r2SCAN meta-GGA predicts that the sodium lithium silver chloride Na3Li2AgCl6 in C2/m, no. 12 has a nearest neighbours (Li–Cl) of 2.62 Å, a nearest neighbours (Na–Cl) of 2.71 Å and a nearest neighbours (Ag–Cl) of 2.75 Å.
r²SCAN+rVV10 gives the aluminum tin selenide Al4SnSe7 in Pc, no. 7 a nearest neighbours (Al–Se) of 2.33 Å and a nearest neighbours (Sn–Se) of 2.78 Å.
r2SCAN meta-GGA predicts that the hafnium manganese boride HfMnB4 in P6/mmm, no. 191 has a nearest neighbours (B–B) of 1.78 Å, a nearest neighbours (Mn–B) of 2.33 Å and a nearest neighbours (Hf–B) of 2.48 Å.
r2SCAN meta-GGA predicts that Y5ScCu4 in P4/mmm has a nearest neighbours (Y–Cu) of 2.97 Å and a nearest neighbours (Sc–Sc) of 3.46 Å.